formula & system & method & min. Mn-Ir interatomic distance, d$_{min}$ [Å] & smallest distance between two Mn atoms [Å] & manganese solute charge by Bader partitioning [e] & additional expansion perpendicular to the boundary plane vs. the clean boundary [Å] & magnetic moment of the Mn impurity [μB] \\
\hline
Mn at the Σ3 (112)[1-10] symmetric tilt grain boundary in fcc Ir & substituting for Ir, 5.52 solute atoms per nm² & r2SCAN meta-GGA & 2.64 & 2.72 & 0.95 & -0.05 & 3.51 \\